First-principles data

RuCuGe2 (Pmn2_1), (101) slab by RPBE -> RPBE-calculated hydrogen adsorption energy ΔE_H* -0.06 eV
Pd2Nb5Mo2N6 (R3m), (0001) surface by RPBE -> RPBE-calculated hydrogen adsorption energy ΔE_H* -0.20 eV
RuPt (R-3m), (0001) slab, slab: large by RPBE -> RPBE-calculated hydrogen adsorption energy ΔE_H* -0.01 eV
Hf3C2N (P-3m1), (10-12) slab by RPBE -> RPBE-calculated hydrogen adsorption energy ΔE_H* 0.03 eV, ΔE_OH* (RPBE) -0.96 eV, energy of adsorption of H minus that of OH using the Hammer–Hansen–Nørskov revised PBE (RPBE) functional 0.99 eV
VMo2O6 (P4_2/mnm), (110) slab by RPBE -> RPBE-calculated hydrogen adsorption energy ΔE_H* -0.38 eV
NaLi5Ni6Sn6 (P2_1/m), (001) slab by RPBE -> RPBE-calculated hydrogen adsorption energy ΔE_H* -0.24 eV
Ni2RuWRe2O12 (Cmmm), (010) slab by RPBE -> RPBE-calculated hydrogen adsorption energy ΔE_H* -0.60 eV, ΔE_OH* (RPBE) 0.11 eV, energy of adsorption of H minus that of OH using the Hammer–Hansen–Nørskov revised PBE (RPBE) functional -0.71 eV
Ag2CrS2F (P-3m1), (10-12) surface by RPBE -> RPBE-calculated hydrogen adsorption energy ΔE_H* 0.69 eV